Cd-doped SrHfO₃ perovskite (1 Cd replacing Sr per 8 f.u.), stress-free, space group P-4m2
functional: r2SCAN+rVV10
remark: not checked against measurements
maximum displacement of oxygen atoms from their ideal sites: 0.58 Å

perovskite-type BaZrO₃ in which tantalum replaces 1 of the zirconium atoms and nitrogen replaces 1 of the oxygen atoms in 8 formula units, lowest arrangement found, stress-free, space group P4
functional: r2SCAN+rVV10
remark: not checked against measurements; its symmetry isn't settled
maximum displacement of oxygen atoms from their ideal sites: 0.07 Å
maximum displacement of nitrogen atoms from their ideal sites: 0.08 Å